DFT results

[HSE06@PBE] ordered Hf₀.₅Zr₀.₅S₂ (space group P2/m), [010]–[100] shear strain: +2.25%: calculated band gap Eg = 1.60 eV